DFT results

crystal	case	theory	remark	result
hydrogenated amorphous silicon carbide (SiC:H) with 42% H (modelled as Si40C44H60)	reaction Si-C + HF → Si-F + H-C of one molecule with one Si-C bond, at one 1.91 Å bond picked for a low product, with the attacked Si bonded to 1 H and 3 C, and the leaving C to 1 H and 3 Si at angles of 101°, 103° and 131° to the bond	r²SCAN on r²SCAN+rVV10 geometries	the same calculation in r2SCAN+rVV10 missed its lab check on reaction energies; the glass is a bond-switching model	energy change on reaction, starting from the free gas and the gas-free glass (negative when favoured) -2.03 eV
dissociation step *Ru(C₂H₅)(CO)₂ → *Ru(C₂H₅)(CO) + *CO on the (101̄5) facet of Ru	-	optB88-vdW//rev-vdW-DF2	this method puts whole depositions too far uphill	reaction energy relative to isolated adsorbed species, without coadsorbate interactions -0.11 eV
scission of chemisorbed CH₂CH into adsorbed CH₂C and adsorbed H on CsCl-type RuSi(110) with Ru/Si termination	-	r²SCAN+rVV10//rev-vdW-DF2	not checked against measurements	reaction energy relative to isolated adsorbed species, without coadsorbate interactions 0.10 eV
the reaction SiH3Cl* → SiH3* + Cl* on Si-terminated tetragonal MoSi2(112)	-	RPBE//rev-vdW-DF2	not checked against measurements	reaction energy relative to isolated adsorbed species, without coadsorbate interactions -1.22 eV
surface step RhCl(PF₃)₂* + AlI₂* → Rh(PF₃)₂* + AlClI₂* on the Al/Rh-terminated (110) face of RhAl	-	rev-vdW-DF2	this method puts whole depositions too far uphill; a pose with a barely broken bond is lower	reaction energy relative to isolated adsorbed species, without coadsorbate interactions -0.90 eV
bare Mo(110)	reaction Mo(NtBu)2(NMe2)2 → Mo(NtBu)(NMe2)2* + NtBu* (Mo(NtBu)2(NMe2)2 = bis(tert-butylimido)bis(dimethylamido)molybdenum) at a full inhibitor layer of bis(dimethylamino)dimethylsilane (bound by SiMe2(NMe2)2 → SiC6H17N2* + ½ H2; 2.0 per nm²), less one molecule per cell,, 1.54 nm² cell	r²SCAN+rVV10	not checked against measurements; the inhibitors move aside, over an unknown barrier	final-state energy with products adsorbed, relative to reactants at infinite separation -2.16 eV
dissociation of adsorbed CH₃CH(CH₃)OH into adsorbed CH₃C(CH₃)OH and H on Co(0001)	-	rev-vdW-DF2	not checked against measurements	reaction energy relative to isolated adsorbed species, without coadsorbate interactions 0.24 eV
dissociation step *C₂H₅ → *CH₃ + *CH₂ on the (111) facet of Cu	-	r²SCAN+rVV10//rev-vdW-DF2	not checked against measurements	reaction energy relative to isolated adsorbed species, without coadsorbate interactions 0.80 eV